Simulation summary

compound  symmetry  system  functional  remark  result
LaScVAsO₈  I4̄m2  -  DFT-LDA  doubtful  hole effective mass (harmonic mean over directions) 1.780 m_e
YLuZn₂P₂O₂  P2/m  -  r2SCAN meta-GGA  -  hole effective mass (harmonic mean over directions) 0.363 m_e; ΔH_mix relative to LuZnPO (R3̄m) and YZnPO (R3̄m) 0.629 meV atom⁻¹
Sr-åkermanite (distrontium magnesium disilicate)  P4̄2₁m  -  LMBJ  doubtful  hole effective mass (harmonic mean over directions) 4.445 m_e
MoTe2  P-6m2  sheet, 2 layers  DFT-LDA  -  hole effective mass (harmonic mean over directions) 0.702 m_e
Bi₃Sb₃S₂Te₇  P1  freestanding sheet, layer count 1  r2SCAN+D4  -  hole effective mass (harmonic mean over directions) 0.715 m_e
Cd₅ZnS₂Se₄  P31m  -  GGA-PBEsol  -  hole effective mass (harmonic mean over directions) 0.223 m_e; modulus of rigidity (Hill average) 17.30 GPa; Hill-averaged Young's modulus 47.13 GPa; c11 81.46 GPa; c12 48.10 GPa
CdSnGe₂O₆  C2/c  -  SG4  -  hole effective mass (harmonic mean over directions) 1.636 m_e
HfSnPtSe₆  R3  freestanding sheet, N = 3 layers  rVV10  -  hole effective mass (harmonic mean over directions) 1.762 m_e
Be₂HgZn₃S₆  C2  -  r2SCAN meta-GGA  -  hole effective mass (harmonic mean over directions) 0.510 m_e
Mn₂CuAs₂O₈  P1̄  -  HSE06 hybrid DFT  -  hole effective mass (harmonic mean over directions) 2.395 m_e; maximum spin magnetic moment on a single atom 4.349 μ_B
BaSrTe2  R3m  -  DFT-LDA  -  hole effective mass (harmonic mean over directions) 0.341 m_e
ZnCd₃Hg₂S₆  P1  -  DFT-LDA  -  hole effective mass (harmonic mean over directions) 0.162 m_e
CuGa₂PSeS  C222₁  -  r2SCAN+D3(BJ)-ATM  -  hole effective mass (harmonic mean over directions) 0.345 m_e; ΔH_mix relative to CuGa₂PSe₂ (I4̄m2) and CuGa₂PS₂ (I4̄m2) -0.523 meV atom⁻¹
Ga₅PAs₃Sb  Imm2  -  r2SCAN meta-GGA  -  hole effective mass (harmonic mean over directions) 0.122 m_e
Tl5InS4  C2/m  -  r2SCAN+rVV10  -  hole effective mass (harmonic mean over directions) 0.587 m_e
WMoSSe₃  Pmc2₁  -  r2SCAN+D3(BJ)  -  hole effective mass (harmonic mean over directions) 0.847 m_e